DFT results

r2SCAN+rVV10 predicts that rhombohedral Pt₂SbTe (space group R3m) has a reflectance at 450 nm of 56 %, a reflectance at 550 nm of 64 %, a reflectance at 633 nm of 68 % and a reflectance at 650 nm of 69 %.
r2SCAN gives TlRu2O8 (space group C2/m) a DOS at the Fermi level of 0.60 per eV per atom.
r2SCAN predicts that monoclinic Cu₂Pd₂TiHf₂As₄ (space group Pm) has a magnetization M of 0.00 μB per atom.
r2SCAN gives monoclinic In₃Ti₄Hf₂ (space group C2/m) a number of electrons in occupied 5p states per In atom of 2.5 and a centre of gravity of the occupied In 5p states with respect to the Fermi energy of -2.53 eV.
r2SCAN gives orthorhombic In₅Ag₆Ca₃ (space group Immm) a hyperbolic spectral bandwidth Δ(ħω) of 0.00 eV and an absorptive part ε_2 of the interband dielectric function averaged from 800 to 2500 nm of 45.
r2SCAN shifted to the HSE06 gap gives tetragonal CdTl₂Cl₂F₂ (space group I4/mmm) an absorption threshold for vertical transitions at α = 1 μm⁻¹ of 4.46 eV, a calculated blueshift of the absorption onset from the bandgap of 0.72 eV, an absorption threshold for vertical transitions at α = 10 μm⁻¹ of 4.62 eV, a direct absorption coefficient at 589 nm of 0.00 per μm and an ideal PCE at 0.5 μm absorber thickness (direct transitions only) of 0.0 %.
r2SCAN+rVV10 shifted to the HSE06 gap gives RbSrHoBr6 (space group P-31c) a n(0) of 1.71, an ε_inf of 2.91, a refractive index at 589 nm of 1.74, a birefringence Δn at long wavelengths of 0.011, a refractive-index anisotropy at 589 nm of 0.012 and an Abbe's number of 33.
r2SCAN+rVV10 shifted to the HSE06 gap predicts that monoclinic ThLi₂Rb₂Te₄ (space group C2/m) has a calculated blueshift of the absorption onset from the bandgap of 0.23 eV, an absorption threshold for vertical transitions at α = 10 μm⁻¹ of 3.05 eV, a direct absorption coefficient at 589 nm of 0.12 per μm and an ideal PCE at 0.5 μm absorber thickness (direct transitions only) of 16.2 %.